When H$_{3}$O⁺-mediated Ge–O bond hydrolysis in Ge(OH)$_{3}$–OGe(OH)$_{3}$ (GeO$_{2}$ cluster model) in aqueous solution (2 extra explicit H2O, [etchant] = 1 M, associative pathway) is calculated with ωB97M-V/C-PCM//B3LYP-D4 (remark: this method missed its lab check; probably too high, as the hydronium must stay beside the bond), the reactant-complex free energy at 25 °C, referenced to the free reactants is 24.8 kJ/mol, the G$_{rel}$ of the 1st TS (forming Ge–O bond, 25 °C, zero at separated reactants) is 38.9 kJ/mol, the relative free energy ΔG of the adduct IM1 at 25 °C (separated reactants taken as zero) is 37.0 kJ/mol, the relative Gibbs energy of the adduct INT2 (25 °C, separated reactants as zero) is 42.9 kJ/mol and the ΔG$_{PC}$ relative to isolated reactants (T = 25 °C) is 34.1 kJ/mol.
We ran ωB97M-V/SMD//B3LYP-D4 on the aqueous cleavage of the Si-H bond of Si(CH3)3-H (a cluster model of hydrogen-rich SiC or SiCO) by F⁻ (3 extra explicit H2O, [etchant] = 1 M, associative pathway) (remark: this method missed its lab check) and found that its reactant-complex free energy at 25 °C, referenced to the free reactants is 26.7 kJ/mol, its G$_{rel}$ of the 1st TS (forming Si–F bond, 25 °C, zero at separated reactants) is 100.5 kJ/mol, its relative free energy ΔG of the adduct IM1 at 25 °C (separated reactants taken as zero) is 96.1 kJ/mol, its relative free energy of TS2 at 25 °C (Si-H cleavage, separated reactants taken as zero) is 104.5 kJ/mol, its second-intermediate free energy referenced to the free reactants (bond broken, entering group bonded to the centre, 25 °C) is 78.1 kJ/mol and its G(TS3, H transfer) − G(isolated reactants) at 25 °C is 92.3 kJ/mol.